crystal & system & theory & remark & result \\
\hline
a free-standing (0001) film of 7 cation layers cut from wurtzite (P63mc) ZnO & 2×2 cell, with 2 × (OH⁻ added on the positive face and H⁺ added on the negative face), doped with 2 N for O and 1 O vacancy per 36 Å² cell, dopants in the outermost cation layer at the polarization's negative face & r2SCAN+rVV10 & not checked against measurements & dopant-induced mean bond-vector change of cation layer 1 (layers counted from the polarization's positive face) 0.00 angstrom; dopant-induced mean bond-vector change of cation layer 2 (layers counted from the polarization's positive face) 0.00 angstrom; dopant-induced mean bond-vector change of cation layer 3 (layers counted from the polarization's positive face) 0.00 angstrom; dopant-induced mean bond-vector change of cation layer 4 (layers counted from the polarization's positive face) 0.01 angstrom; dopant-induced mean bond-vector change of cation layer 5 (layers counted from the polarization's positive face) 0.01 angstrom; dopant-induced mean bond-vector change of cation layer 6 (layers counted from the polarization's positive face) 0.03 angstrom \\
a free-standing (100) film of 6 cation layers cut from polar orthorhombic (Pca21) ZrO2 & polar axis c, 1×2 cell, bare, doped with 2 Al for Zr and 1 O vacancy per 51 Å² cell, dopants in the second cation layer & r2SCAN+rVV10 & not checked against measurements; the doped film is only metastable & mean doping-induced bond-vector change in cation layer 1 from the dopant-side face 0.60 angstrom; mean doping-induced bond-vector change in cation layer 2 from the dopant-side face 0.67 angstrom; mean doping-induced bond-vector change in cation layer 3 from the dopant-side face 0.12 angstrom; mean doping-induced bond-vector change in cation layer 4 from the dopant-side face 0.04 angstrom; mean doping-induced bond-vector change in cation layer 5 from the dopant-side face 0.03 angstrom; mean doping-induced bond-vector change in cation layer 6 from the dopant-side face 0.02 angstrom \\
slab model of the tetragonal Hf$_{0.5}$Zr$_{0.5}$O$_2$ (101) surface (P42/nmc, free-standing, 6 cation layers) & indexed on a 3.6 × 3.6 × 5.2 Å cell, Hf and Zr in alternate planes, bare, doped with 1 Ce for Hf per 45 Å² cell, dopants in the second cation layer & r2SCAN+rVV10 & not checked against measurements & mean doping-induced bond-vector change in cation layer 1 from the dopant-side face 0.25 angstrom; mean doping-induced bond-vector change in cation layer 2 from the dopant-side face 0.16 angstrom; mean doping-induced bond-vector change in cation layer 3 from the dopant-side face 0.06 angstrom; mean doping-induced bond-vector change in cation layer 4 from the dopant-side face 0.02 angstrom; mean doping-induced bond-vector change in cation layer 5 from the dopant-side face 0.01 angstrom; mean doping-induced bond-vector change in cation layer 6 from the dopant-side face 0.01 angstrom \\
a free-standing (10-10) film of 6 cation layers cut from wurtzite (P63mc) AlN & 3×2 cell, bare, doped with 1 Ga for Al per 92 Å² cell, dopants in the middle layers & r2SCAN+rVV10 & not checked against measurements & mean change on doping in the bond vectors of cation layer 1, counted from the surface, mean of both faces 0.00 angstrom; mean change on doping in the bond vectors of cation layer 2, counted from the surface, mean of both faces 0.01 angstrom; mean change on doping in the bond vectors of cation layer 3, counted from the surface, mean of both faces 0.01 angstrom \\
slab model of the tetragonal ZrO$_2$ (101) surface (P42/nmc, free-standing, 6 cation layers) & indexed on a 3.6 × 3.6 × 5.2 Å cell, bare, doped with 1 Sn for Zr per 45 Å² cell, dopants in the middle layers & r2SCAN+rVV10 & not checked against measurements & mean change on doping in the bond vectors of cation layer 1, counted from the surface, mean of both faces 0.07 angstrom; mean change on doping in the bond vectors of cation layer 2, counted from the surface, mean of both faces 0.06 angstrom; mean change on doping in the bond vectors of cation layer 3, counted from the surface, mean of both faces 0.09 angstrom \\
a free-standing (101) film of 6 cation layers cut from anatase (I41/amd) TiO2 & 2×1 cell, bare, doped with 1 Zn for Ti and 1 O vacancy per 39 Å² cell, dopants in the middle layers & r2SCAN+rVV10 & not checked against measurements & mean change on doping in the bond vectors of cation layer 1, counted from the surface, mean of both faces 0.01 angstrom; mean change on doping in the bond vectors of cation layer 2, counted from the surface, mean of both faces 0.05 angstrom; mean change on doping in the bond vectors of cation layer 3, counted from the surface, mean of both faces 0.28 angstrom \\
slab model of the tetragonal Hf$_{0.5}$Zr$_{0.5}$O$_2$ (101) surface (P42/nmc, free-standing, 6 cation layers) & indexed on a 3.6 × 3.6 × 5.2 Å cell, Hf and Zr in alternate planes, 1×2 cell, bare, doped with 2 La for Hf and 1 O vacancy per 90 Å² cell, dopants in the outermost cation layer at the face with the lower vacuum level before doping & r2SCAN+rVV10 & not checked against measurements & mean change on doping in the bond vectors of cation layer 1, counted from the face with the higher vacuum level before doping 0.05 angstrom; mean change on doping in the bond vectors of cation layer 2, counted from the face with the higher vacuum level before doping 0.05 angstrom; mean change on doping in the bond vectors of cation layer 3, counted from the face with the higher vacuum level before doping 0.08 angstrom; mean change on doping in the bond vectors of cation layer 4, counted from the face with the higher vacuum level before doping 0.15 angstrom; mean change on doping in the bond vectors of cation layer 5, counted from the face with the higher vacuum level before doping 0.29 angstrom; mean change on doping in the bond vectors of cation layer 6, counted from the face with the higher vacuum level before doping 0.46 angstrom \\
freestanding HfO$_2$ membrane with (001) faces and 6 cation layers, derived from the monoclinic P21/c polymorph & 2×1 cell, bare, doped with 2 Y for Hf and 1 O vacancy per 53 Å² cell, dopants in the second cation layer & r2SCAN+rVV10 & not checked against measurements; includes a move of the O vacancy to the surface & mean doping-induced bond-vector change in cation layer 1 from the dopant-side face 0.69 angstrom; mean doping-induced bond-vector change in cation layer 2 from the dopant-side face 0.26 angstrom; mean doping-induced bond-vector change in cation layer 3 from the dopant-side face 0.11 angstrom; mean doping-induced bond-vector change in cation layer 4 from the dopant-side face 0.05 angstrom; mean doping-induced bond-vector change in cation layer 5 from the dopant-side face 0.03 angstrom; mean doping-induced bond-vector change in cation layer 6 from the dopant-side face 0.02 angstrom \\